Sc3Se (001) (Cmcm), 4.2 Å thick; vdW-DF3-opt2; calculated electronic band gap: 0.00 eV
PbN3Cl (P2_1/m), neutral V_N center (site 3 of 3), 40 atoms/cell; GGA-PBEsol (remark: doubtful); total spin magnetic moment of the cell: 0.333 μB; largest local magnetic moment (spin contribution): 0.031 μB
CaPtN (P42/mmc), neutral N vacancy, 24-atom cell; OFR2; N(E) within ~0.4 eV of E_F: 0.296 states/eV per atom
D88 Zr5Si3, Cr_Zr center (8-fold site), doped with 5% chromium; HSE; N(E) within ~0.4 eV of E_F: 0.418 states/eV per atom
Na2InBiI6 (R3), As_Bi center, substituted fraction x = 1/4; vdW-DF-C09 (remark: doubtful: it includes the strain energy of another functional's geometry); substitution energy: 1.05 eV
PbMn2I6 (C2/m), 2D form, 2 ML; HSE06+D3; largest local magnetic moment (spin contribution): 4.555 μB
CaPt4Ag (F-43m), neutral H_i center, 24 atoms/cell; BLYP; N(E) within ~0.4 eV of E_F: 0.530 states/eV per atom
V2O5 (C2/m), 2D form, 1 ML; rVV10; cleaving energy: 0.47 J/m2